Simulation summary

[DFT-r2SCAN] MgInGa6 in P4/mmm: resistivity × MFP, worst axis = 9.08 ×10⁻¹⁶ Ω m²
[DFT-r2SCAN] AgUVO6 in P21/c: incompressibility = 44 GPa
[r2SCAN+rVV10] SrLa2GeN in P4/mmm: average atomic basin volume of strontium from Bader analysis = 19.2 Å^3, average atomic basin volume of lanthanum from Bader analysis = 24.7 Å^3, average atomic basin volume of germanium from Bader analysis = 43.5 Å^3, average atomic basin volume of nitrogen from Bader analysis = 15.3 Å^3
[r2SCAN+U shifted to the HSE06 gap] ZnVP2O7 in P-1: refractive index n (λ → ∞) = 1.71, electronic dielectric constant = 2.93, optical constant n at 589 nm = 1.73, zero-frequency electronic birefringence Δn(0) = 0.039, birefringence at 589 nm = 0.042, Abbe number = 58
[r2SCAN+rVV10] La2GeS5 in P21/c: calculated VBM–CBM gap = 2.38 eV
[r2SCAN+U+rVV10] NH4MnPO4·H2O in Pnma: average atomic basin volume of nitrogen from Bader analysis = 16.6 Å^3, average atomic basin volume of hydrogen from Bader analysis = 2.3 Å^3, average atomic basin volume of manganese from Bader analysis = 10.1 Å^3, average atomic basin volume of phosphorus from Bader analysis = 2.8 Å^3, average atomic basin volume of oxygen from Bader analysis = 15.6 Å^3
[DFT-r2SCAN] Ni5Si in C2/m: spontaneous magnetization = 0.32 T, spin polarization ratio at the Fermi level = -52 %
[DFT-r2SCAN] La2Cu in I4/mmm: net magnetization = 0.40 Bohr magnetons per atom
[r2SCAN with spin–orbit coupling] TiVMnCo in F-43m: μ₀M_spin = 0.25 T
[DFT-r2SCAN] Sc6In2CO in Fm-3m: number of electrons in occupied 2p states per C atom = 3.5, centroid of the occupied C 2p PDOS (EF = 0) = -3.14 eV, number of electrons in occupied 2p states per O atom = 5.0, centroid of the occupied O 2p PDOS (EF = 0) = -6.77 eV
[DFT-r2SCAN] chalcopyrite CuBSe2 in I-42d: VB1–VB2 splitting = 0.23 eV
[r2SCAN+rVV10] Bi2MnTe4 in C2/m: mean atoms-in-molecules (AIM) charge on Bi = 0.79 e, mean atoms-in-molecules (AIM) charge on Mn = 1.00 e, mean atoms-in-molecules (AIM) charge on Te = -0.65 e
[r2SCAN+rVV10 shifted to the HSE06 gap] K2Ca2BiP in P4mm: refractive index n (λ → ∞) = 2.49, electronic dielectric constant = 6.19, optical constant n at 589 nm = 2.99, zero-frequency electronic birefringence Δn(0) = 0.023, birefringence at 589 nm = 0.129, energy at which direct absorption first reaches 1 per micrometre = 1.80 eV
[r2SCAN+U] BaLaCoO4 in Cm: net magnetization = 0.29 Bohr magnetons per atom
[r2SCAN+rVV10] FrHfCl14 in P1: formation energy per atom = -1.05 eV atom⁻¹
[r2SCAN+U] NiTiO3 in P1: slope of Eg versus pressure = -20.6 meV/GPa, calculated band gap volume deformation potential = 4.07 eV, calculated volume deformation potential of the minimum direct band gap = 4.18 eV, log-log slope of magnetic moment versus volume = 0.07, bulk modulus B = 198 GPa